First-principles data

The reaction O(surface) + Br2(g) → 2 Br(surface) + 1/2 O2(g) on initially clean anatase TiO2(001) after substitution of 5.5 O atoms per nm², each by 2 Br (surface unit cell of 1.28 nm²) was studied in rev-vdW-DF2//r²SCAN+rVV10 (remark: not checked against measurements; a rebuilt layer, which a real surface needn't reach; the starting surface has a lower form), where its mean reaction energy (from zero up to this coverage) equals 0.44 eV.

Within HSE06//r²SCAN+rVV10, the reaction N(surface) + 3 HBr(g) → 3 Br(surface) + NH3(g) on rearranged form of bare β-Si3N4(0001), after replacing 4.0 N per nm² by 3 Br each (1.50 nm² cell) (remark: not checked against measurements; a rebuilt layer, which a real surface needn't reach; its edge-sharing tetrahedra may be unusually reactive) is found to have a mean reaction energy (from zero up to this coverage) of -2.66 eV and a mean reaction energy (from 2.7 per nm² up to this coverage) of 1.00 eV.

The reaction H(surface) + HCl(g) → Cl(surface) + H2(g) on 4H-SiC(0001), with one H on each top Si atom, after replacing 1.0 H per nm² by Cl (0.98 nm² cell) was studied in rev-vdW-DF2//r²SCAN+rVV10 (remark: r2SCAN+rVV10 missed its lab check on metals; on the hexagonally stacked one of this polytype's two terraces), where its mean reaction energy (from zero up to this coverage) equals -0.95 eV.

The reaction S(g) → S(surface) on Si(100) slab with S surface coverage of 6.8 atoms per square nanometre, built from the bare p(2×2) surface with buckled dimers (surface unit cell of 1.18 nm²) was studied in rev-vdW-DF2//r²SCAN+rVV10 (remark: r2SCAN+rVV10 missed its lab check on metals; a rebuilt layer, which a real surface needn't reach), where its mean reaction energy (from zero up to this coverage) equals -4.83 eV.

Within rev-vdW-DF2//r²SCAN+rVV10, the reaction H2O(g) → O(surface) + H2(g) on C54-TiSi2(001), restructured from the clean surface, after adsorbing 3.8 O per nm² (surface unit cell of 1.57 nm²) (remark: not checked against measurements; a rebuilt layer, which a real surface needn't reach) is found to have a mean reaction energy (from zero up to this coverage) of -1.65 eV.

The reaction H2O(g) → O(surface) + H2(g) on diamond(100)-(2×1), with one H on each dimer atom, after adsorbing 15.8 O per nm² (surface unit cell of 1.01 nm²) was studied in HSE06//r²SCAN+rVV10 (remark: r2SCAN+rVV10 missed its lab check on metals), where its mean reaction energy (from zero up to this coverage) equals 1.03 eV.

The reaction HF(g) → F(surface) + 1/2 H2(g) on GaAs (110) surface, bare before adsorption, with 8.9 × 10¹⁴ F atoms/cm² adsorbed (surface unit cell of 1.35 nm²) was studied in RPBE//r²SCAN+rVV10 (remark: r2SCAN+rVV10 missed its lab check on metals; a rebuilt layer, which a real surface needn't reach), where its mean reaction energy (from zero up to this coverage) equals -0.36 eV.

Within r²SCAN+rVV10, the reaction OH(surface) + HF(g) → F(surface) + H2O(g) on Ge(100)-(2×1) with mixed OH/H termination (one OH and one H on every dimer, all OH on a common side of the row) in which 3.1 OH/nm² have been swapped for F (surface unit cell of 1.28 nm²) (remark: this method missed its lab check on metals) is found to have a mean reaction energy (from zero up to this coverage) of -0.29 eV and a mean reaction energy (from 2.3 per nm² up to this coverage) of -0.32 eV.

Within HSE06//r²SCAN+rVV10, the reaction OH(surface) + 1/2 F2(g) → F(surface) + 1/2 O2(g) + 1/2 H2(g) on α-quartz SiO2(10-10) with 7.6 vicinal silanols per nm², after replacing 7.6 OH per nm² by F (surface unit cell of 1.31 nm²) (remark: not checked against measurements) is found to have a mean reaction energy (from zero up to this coverage) of -0.52 eV.

The reaction 1/2 Cl2(g) → Cl(surface) on Pd(111) slab, initially bare, with Cl surface coverage of 15.3 atoms per square nanometre (surface unit cell of 0.79 nm²) was studied in rev-vdW-DF2//r²SCAN+rVV10 (remark: r2SCAN+rVV10 missed its lab check; a rebuilt layer, which a real surface needn't reach; its electronic state is in doubt; r2SCAN+rVV10's magnetism here may be an artefact), where its mean reaction energy (from zero up to this coverage) equals -1.09 eV and its mean reaction energy (from 11.5 per nm² up to this coverage) equals -0.58 eV.

The reaction HBr(g) → HBr(surface, split or whole) on surface formed by adsorbing HBr on bare GaN(10-10) at an areal density of 9.1 nm⁻² (surface unit cell of 0.99 nm²) was studied in r²SCAN+rVV10 (remark: not checked against measurements; a rebuilt layer, which a real surface needn't reach), where its mean reaction energy (from zero up to this coverage) equals -2.26 eV and its mean reaction energy (from 6.1 per nm² up to this coverage) equals -0.79 eV.

The reaction HF(g) → HF(surface, split or whole) on rearranged fluorinated m-HfO2(-111) with surface F, after HF adsorption to a coverage of 6.1 nm⁻² (surface unit cell of 1.31 nm²) was studied in HSE06//r²SCAN+rVV10 (remark: not checked against measurements; a rebuilt layer, which a real surface needn't reach), where its mean reaction energy (from zero up to this coverage) equals -1.06 eV and its mean reaction energy (from 4.6 per nm² up to this coverage) equals -0.88 eV.

The reaction 1/2 N2(g) → N(surface) on initially bare Ru(10-10), after adsorbing 8.7 N per nm² (0.92 nm² cell) was studied in rev-vdW-DF2//r²SCAN+rVV10 (remark: r2SCAN+rVV10 missed its lab check; r2SCAN+rVV10's magnetism here may be an artefact), where its mean reaction energy (from zero up to this coverage) equals -0.62 eV and its mean reaction energy (from 6.5 per nm² up to this coverage) equals -0.45 eV.

The reaction O(surface) + 2 HF(g) → 2 F(surface) + H2O(g) on initially clean α-Al2O3(1-102) surface with 0.8 O atoms per nm² each replaced by 2 F (surface unit cell of 1.22 nm²) was studied in HSE06//r²SCAN+rVV10 (remark: not checked against measurements), where its mean reaction energy (from zero up to this coverage) equals -1.95 eV.

Within RPBE//r²SCAN+rVV10, the reaction 1/2 F2(g) → F(surface) on Rh(100) slab, initially bare, with F surface coverage of 13.9 atoms per square nanometre (surface unit cell of 1.15 nm²) (remark: r2SCAN+rVV10 missed its lab check) is found to have a mean reaction energy (from zero up to this coverage) of -2.08 eV and a mean reaction energy (from 10.5 per nm² up to this coverage) of -1.52 eV.

Within r²SCAN+rVV10, the reaction 1/2 O2(g) → O(surface) on O/c-TaN(100) (cubic phase) with 5.2 O atoms nm⁻² adsorbed on the originally clean surface (surface unit cell of 0.77 nm²) (remark: not checked against measurements; a rebuilt layer, which a real surface needn't reach; the starting surface has a lower form) is found to have a mean reaction energy (from zero up to this coverage) of -4.38 eV and a mean reaction energy (from 2.6 per nm² up to this coverage) of -4.72 eV.